SnZrSe4 (space group I-4)
functional: r2SCAN+rVV10
CBM effective mass: 0.65 m_e

ZrS2 (space group Pca2_1), ε_[100] = -1.5%, uniaxial
functional: GFN1-xTB (tight binding)
remark: doubtful
CBM effective mass: 2.72 m_e

AlY7N8 (space group Cm)
functional: DFT-r2SCAN
CBM effective mass: 0.52 m_e

ordered Ge0.25Si0.75 (space group P3m1), at a pressure of 2 GPa
functional: TPSS
CBM effective mass: 0.27 m_e

high tridymite (SiO2), +1.6% equibiaxial strain in (10-10)
functional: PBE+D3(BJ)
CBM effective mass: 0.59 m_e
expt.: SiO2 (amorphous): electron mass 0.5 m_e (film, tunnelling effective mass, thermally grown thin oxide, Fowler-Nordheim tunnelling)

Al2In2S3Se (space group Pm)
functional: DFT (LDA)
remark: doubtful
CBM effective mass: 0.33 m_e

MoTe2, 2D sheet, both in-plane lattice constants changed by -0.5%
functional: DFT-PBE
CBM effective mass: 0.58 m_e

ordered Cd0.5Zn0.5S (space group Ima2), -1.5% equibiaxial strain in (100)
functional: DFT-PBE
CBM effective mass: 0.15 m_e

Ga4PAsSb2 (space group Cm)
functional: r2SCAN+rVV10
remark: doubtful
CBM effective mass: 0.06 m_e

Ba4PbZr5O15 (space group Cmmm)
functional: DFT (LDA)
CBM effective mass: 0.52 m_e

HfSn2GeAs4 (space group Cm)
functional: DFT-r2SCAN
CBM effective mass: 0.65 m_e

Ga2InN3 (space group Imm2)
functional: DFT-PBE
CBM effective mass: 0.07 m_e

NbNaO3 (space group Amm2), ε_[010] = -2%, uniaxial
functional: DFT-PBE
CBM effective mass: 0.49 m_e

PbTi2SnO6 (space group Fm-3m)
functional: DFT-PBE
remark: doubtful
CBM effective mass: 0.64 m_e

ordered Ga0.5Al0.5N (space group Cm), ε = +1% along [010], all other strain components zero
functional: DFT-PBEsol
CBM effective mass: 0.24 m_e

Ta2ZrPbSe8 (space group Cm)
functional: DFT-r2SCAN
remark: doubtful: the gap is so narrow that the bands may be inverted
CBM effective mass: 0.37 m_e